Simulation summary

diamond cubic Si in Fd-3m, Te–Au complex (Te(Si)–Au(Si)), total spin moment of 2 μB in the +1 charge state and 1 μB in the 0 charge state
functional: hybrid DFT (HSE06)
remark: the spin is unsure
mass-weighted displacement ΔQ between the charge states (+1/0): 2.63 amu^½ Å
largest displacement of an atom between the charge states (+1/0): 0.13 Å

electron ionization of gaseous Zn(SiCl3)Cl with neutral loss of ZnCl to leave SiCl3⁺ and 2 free electrons
functional: B2GP-PLYP-D3(BJ)//ωB97X-D3(BJ)
remark: not checked against measurements
thermochemical threshold energy at 0 K: 10.86 eV

β-Si3N4 in P63/m, H–P complex (H(i)–P(Si)), μ_tot(q = +2) = 0 μB, μ_tot(q = +1) = 1 μB, q = +2 in a metastable atomic configuration
functional: DD-r2SCAN + one-dimensional multiphonon theory with HSE06 coupling
remark: a lower electronic state was found; it has rearranged away from the named sites; one charge is never the lowest (negative U); the pair isn't bound at some charges; one vibration describes it poorly; such values missed their lab check badly, and real capture can be far faster
direct multiphonon capture cross-section at 300 K (hole capture at charge +1): 8e-21 cm²

PtSi(011) surface reaction cyclo[CCH2CCHCHCHCHCH]* → cyclo[CCCH2CCHCHCHCH]* + H* (silicon termination, unit cell with b < a < c)
functional: rev-vdW-DF2
C-H distance in the transition state (breaking bond): 1.70 Å
magnitude of the transition state's imaginary frequency (rigid slab): 1114 cm-1
net Bader charge on the adsorbate in the transition state: -1.49 e
zero-point correction to the forward barrier: -0.19 eV

gas-phase negative ion formation via e⁻ + NOI → NO⁻ + I
functional: ωB97M-V//ωB97X-D3(BJ)
remark: not checked against measurements
thermochemical threshold energy at 0 K: 0.31 eV

amorphous oxide of Ga and Zn in the atomic ratio 1:2, O atom (bonded to 2 Ga and 2 Zn; 3.33 Å from the defect) at an O vacancy (charge 0; the missing O was bonded to 1 Ga and 2 Zn; nearest metals Zn at 1.4 Å, Ga at 1.5 Å, Zn at 2.2 Å, Ga at 3.2 Å and Ga at 3.5 Å)
functional: LAK on r2SCAN geometries
remark: such values missed their lab check; a learned potential made the glass
quadrupole coupling C_Q of ¹⁷O: 3.52 MHz

the Si vacancy on Ir/Si-terminated MnP-type IrSi(010), ideal cut
functional: RPBE + transition-state theory with r2SCAN vibrations
remark: the same calculation in r2SCAN missed its lab check on pure metals' adatoms; the perfect crystal would probably distort at 0 K; a lower path may exist; this ideal face wouldn't be stable in equilibrium; the crystal distorts easily, so it may depend on the cell; may not be converged with the cell's size
log10 of the surface mass-transport diffusivity δD in cm³/s at 100 °C (along [100], stoichiometric crystal): -30.8
log10 of the surface mass-transport diffusivity δD in cm³/s at 300 °C (along [100], stoichiometric crystal): -23.2
log10 of the surface mass-transport diffusivity δD in cm³/s at 400 °C (along [100], stoichiometric crystal): -21.1

amorphous 10:1:1 indium-gallium-zinc oxide, random O atom, pristine
functional: r2SCAN with half a core hole
remark: such values missed their lab check; a learned potential made the glass
onset of the O K-edge absorption (where the cross-section reaches 0.25 Mb, with 1 eV broadening, calibrated to ZnO's measured peak, mean over the 5 sites where it's bonded to 3 In and 1 Ga): 531.83 eV
onset of the O K-edge absorption (where the cross-section reaches 0.25 Mb, with 1 eV broadening, calibrated to ZnO's measured peak, mean over the 4 sites where it's bonded to 3 In and 1 Zn): 531.47 eV
onset of the O K-edge absorption (where the cross-section reaches 0.25 Mb, with 1 eV broadening, calibrated to ZnO's measured peak, mean over the 8 sites where it's bonded to 4 In): 531.27 eV
centroid of the O K-edge absorption (over 528 to 548 eV, with 1 eV broadening, calibrated to ZnO's measured peak, mean over 32 sites): 538.44 eV
centroid of the O K-edge absorption (over 528 to 548 eV, with 1 eV broadening, calibrated to ZnO's measured peak, lowest of 32 sites): 537.79 eV
centroid of the O K-edge absorption (over 528 to 548 eV, with 1 eV broadening, calibrated to ZnO's measured peak, highest of 32 sites): 539.04 eV

gas-phase dissociative electron attachment e⁻ + SiBr(OMe) → Si(OMe)⁻ + Br
functional: PBE0-D3(BJ)//ωB97X-D3(BJ)
remark: not checked against measurements
thermochemical threshold energy at 0 K: 3.37 eV

amorphous 1:3:2 indium-gallium-zinc oxide, Ga atom (neighbours O at 1.82, 1.84 and 1.89 Å; nearest metal Ga at 2.88 Å; 1.65 Å from the defect) with the most spin in its sphere at an O vacancy (charge +1; the missing O was bonded to 1 In and 3 Ga; nearest metals Ga at 1.6 Å, Ga at 1.8 Å, Ga at 2.3 Å, In at 2.4 Å and Ga at 3.2 Å)
functional: LAK on r2SCAN geometries
remark: not checked against measurements; a learned potential made the glass; the isotropic part lacks core polarization; this form is never the stable one in HSE06
isotropic ⁶⁹Ga hyperfine coupling: 656 MHz
principal ⁶⁹Ga hyperfine value (smallest in size): 599 MHz
principal ⁶⁹Ga hyperfine value (middle in size): 608 MHz
principal ⁶⁹Ga hyperfine value (largest in size): 760 MHz

amorphous Ga-Zn oxide (Ga:Zn = 5:1), O vacancy (charge +1; the missing O was bonded to 2 Ga and 1 Zn; nearest metals Ga at 1.7 Å, Ga at 2.5 Å, Zn at 2.8 Å, Ga at 3.4 Å and Ga at 3.6 Å)
functional: LAK on r2SCAN geometries
remark: not checked against measurements; a learned potential made the glass; it may ionize in a larger cell; this form is never the stable one in HSE06
standard deviation of the whole ESR pattern from In, Ga and H hyperfine splittings: 72.1 mT
standard deviation of the whole ESR pattern from In, Ga and H hyperfine splittings (without the nucleus that adds most): 29.7 mT
participation ratio of the spin (as a share of a cell of about 170 atoms): 0.060

low-density a-InGaZnO4 (ρ = 4.75 g/cm³), O atom (neighbours Ga at 1.83 Å (which has 4 O), Zn at 2.03 Å (4 O), In at 2.08 Å (4 O); 2.61 Å from the defect) at interstitial H (charge -1; as H on metal; nearest metals Zn at 1.7 Å, In at 2.1 Å, Zn at 2.9 Å, In at 2.9 Å and Ga at 3.3 Å)
functional: HSE06 ΔSCF on r2SCAN geometries
remark: not checked against measurements; a learned potential made the glass; usually not the lowest form at this charge; without the cell's charged background, about 0.2 eV higher per unit of positive charge
core-level O 1s binding-energy shift (relative to its element's mean in the defect-free film): -0.57 eV